transition-state theory on r2SCAN+rVV10 gives the reaction Hf(NMe2)4 → HfC8H24N4(H)* (in which the surface's O-H bond parts, with what it took from the surface in brackets; Hf(NMe2)4 = tetrakis(dimethylamido)hafnium) at a full inhibitor layer of dichlorodimethylsilane (bound by SiMe2Cl2 + H* → SiC2H6Cl* + HCl; 3.3 per nm²), less one molecule per cell, on amorphous HfO2 with 6.7 OH/nm² (cell footprint 1.19 nm², gas pressure set to 10 Pa) (remark: not checked against measurements; a product has no bond to the surface, and might desorb; one patch of a glass that a learned potential made; the product can fall back, so it assumes a further step that takes 1 s; with estimated vibrations) a log10 of the net rate per site in s⁻¹, ignoring competing reactions (150 °C) of -15.9, a log10 of the net rate per site in s⁻¹, ignoring competing reactions (250 °C) of -16.8 and a log10 of the net rate per site in s⁻¹, ignoring competing reactions (350 °C) of -17.5.
RPBE//r2SCAN+rVV10 gives the reaction C5H9O2* → C5H9O* + O* at a full inhibitor layer of pivalic acid (bound by tBuCOOH → C5H9O2* + ½ H2; 3.9 per nm²) on pristine (100) surface of TiN (in-plane cell area 1.78 nm²) (remark: r2SCAN+rVV10 missed its lab check on layers' densities and losses) an activation barrier of 2.22 eV.